[r2SCAN+rVV10] C11H13N3O9Zn (P-1): minimum zinc–oxygen bond distance d_min = 1.97 angstrom
[r2SCAN] Cu4MnSc5 (P4/mmm, tetragonal): minimum scandium–copper bond distance d_min = 2.79 angstrom, minimum scandium–manganese bond distance d_min = 2.94 angstrom
[r2SCAN] Sc2Si (P-62m, hexagonal): minimum scandium–silicon bond distance d_min = 2.72 angstrom
[r2SCAN] Zn6La5Ba (Cmmm, orthorhombic): minimum lanthanum–zinc bond distance d_min = 3.18 angstrom, minimum barium–zinc bond distance d_min = 3.37 angstrom
[r2SCAN+U+rVV10] Cs3RbCo2Br8 (P-3m1): minimum cobalt–bromine bond distance d_min = 2.36 angstrom, minimum rubidium–bromine bond distance d_min = 3.17 angstrom, minimum cesium–bromine bond distance d_min = 3.43 angstrom
[r2SCAN] La2Ni4GeSi3 (P-4m2): minimum nickel–silicon bond distance d_min = 2.36 angstrom, minimum nickel–germanium bond distance d_min = 2.39 angstrom, minimum lanthanum–nickel bond distance d_min = 3.14 angstrom
[r2SCAN+rVV10] Rb3BAsP (Cc, monoclinic): minimum boron–phosphorus bond distance d_min = 1.76 angstrom, minimum boron–arsenic bond distance d_min = 1.88 angstrom, minimum rubidium–boron bond distance d_min = 3.21 angstrom
[r2SCAN+U] VYF5 (C2/c, monoclinic): minimum vanadium–fluorine bond distance d_min = 2.04 angstrom, minimum yttrium–fluorine bond distance d_min = 2.12 angstrom
[r2SCAN+U] EuNpO3 (Pnma): minimum neptunium–oxygen bond distance d_min = 2.25 angstrom, minimum europium–oxygen bond distance d_min = 2.43 angstrom
[r2SCAN] AgS2 (Pa-3, cubic): distance between nearest sulfur atoms = 2.01 angstrom, minimum silver–sulfur bond distance d_min = 2.65 angstrom
[r2SCAN+rVV10] MgPb4Se5 (R-3m, rhombohedral): minimum magnesium–selenium bond distance d_min = 2.83 angstrom, minimum lead–selenium bond distance d_min = 3.05 angstrom
[r2SCAN] Pd4VTi (Pmmm, orthorhombic): minimum vanadium–palladium bond distance d_min = 2.70 angstrom, minimum titanium–palladium bond distance d_min = 2.71 angstrom
[r2SCAN] WK4O5 (P-1, triclinic): minimum tungsten–oxygen bond distance d_min = 1.83 angstrom, minimum potassium–oxygen bond distance d_min = 2.54 angstrom
[r2SCAN+rVV10] BeSe2O5 (P-1): minimum beryllium–oxygen bond distance d_min = 1.62 angstrom, minimum selenium–oxygen bond distance d_min = 1.66 angstrom
[r2SCAN+rVV10] N2H8RuCl6 (Fm-3m, cubic): minimum nitrogen–hydrogen bond distance d_min = 1.02 angstrom, minimum ruthenium–chlorine bond distance d_min = 2.34 angstrom
[r2SCAN] V2CrAl (P4/mmm): minimum vanadium–chromium bond distance d_min = 2.56 angstrom, minimum vanadium–aluminum bond distance d_min = 2.68 angstrom
[r2SCAN] Pd6SiSb2 (P-62m, hexagonal): minimum palladium–silicon bond distance d_min = 2.46 angstrom, minimum palladium–antimony bond distance d_min = 2.68 angstrom
[r2SCAN] Y3OsO7 (C2221): minimum osmium–oxygen bond distance d_min = 1.95 angstrom, minimum yttrium–oxygen bond distance d_min = 2.20 angstrom
[r2SCAN+rVV10] PbNaI3 (R3c, rhombohedral): minimum sodium–iodine bond distance d_min = 3.13 angstrom, minimum lead–iodine bond distance d_min = 3.21 angstrom
[r2SCAN] NiAgTe (F-43m, cubic): minimum silver–nickel bond distance d_min = 2.64 angstrom, minimum nickel–tellurium bond distance d_min = 2.64 angstrom
[r2SCAN+rVV10] RhLa4PS2 (P2/m, monoclinic): minimum lanthanum–rhodium bond distance d_min = 2.87 angstrom, minimum lanthanum–phosphorus bond distance d_min = 2.94 angstrom, minimum lanthanum–sulfur bond distance d_min = 2.98 angstrom
[r2SCAN+U] MgNiVO(PO4)2 (Pnma): minimum phosphorus–oxygen bond distance d_min = 1.51 angstrom, minimum vanadium–oxygen bond distance d_min = 1.69 angstrom, minimum nickel–oxygen bond distance d_min = 2.00 angstrom, minimum magnesium–oxygen bond distance d_min = 2.03 angstrom
[r2SCAN+rVV10] GaRb4Cl5 (I4, tetragonal): minimum gallium–chlorine bond distance d_min = 2.49 angstrom, minimum rubidium–chlorine bond distance d_min = 3.23 angstrom
[r2SCAN] Pt7InAs2 (I4/mmm): minimum platinum–arsenic bond distance d_min = 2.52 angstrom, minimum platinum–indium bond distance d_min = 2.81 angstrom
[r2SCAN] SnPt3Sc2 (P-3m1, trigonal): minimum platinum–tin bond distance d_min = 2.78 angstrom, minimum scandium–platinum bond distance d_min = 2.78 angstrom
[r2SCAN+rVV10] rubidium auride oxide (P6_3/mmc, hexagonal): minimum rubidium–oxygen bond distance d_min = 2.65 angstrom, minimum rubidium–gold bond distance d_min = 3.66 angstrom
[r2SCAN] Mg2Rh5ZnSi2 (P4/mbm): minimum rhodium–silicon bond distance d_min = 2.30 angstrom, minimum rhodium–zinc bond distance d_min = 2.60 angstrom, minimum magnesium–silicon bond distance d_min = 2.68 angstrom
[r2SCAN] CdBaTl2F6 (P2_1/c, monoclinic): minimum cadmium–fluorine bond distance d_min = 2.23 angstrom, minimum barium–fluorine bond distance d_min = 2.58 angstrom, minimum thallium–fluorine bond distance d_min = 2.66 angstrom
[r2SCAN+rVV10] Cs2LiSmBr6 (Fm-3m): minimum lithium–bromine bond distance d_min = 2.70 angstrom, minimum samarium–bromine bond distance d_min = 2.82 angstrom, minimum cesium–bromine bond distance d_min = 3.91 angstrom
[r2SCAN] Ca3La2 (R-3m): distance between nearest lanthanum atoms = 3.72 angstrom, distance between nearest calcium atoms = 3.87 angstrom
[r2SCAN] InCo2La2 (Immm, orthorhombic): distance between nearest cobalt atoms = 2.20 angstrom, minimum cobalt–indium bond distance d_min = 2.78 angstrom, minimum lanthanum–cobalt bond distance d_min = 3.04 angstrom
[r2SCAN] Nb2TaTiC4 (P2/m, monoclinic): minimum titanium–carbon bond distance d_min = 2.20 angstrom, minimum tantalum–carbon bond distance d_min = 2.21 angstrom, minimum niobium–carbon bond distance d_min = 2.23 angstrom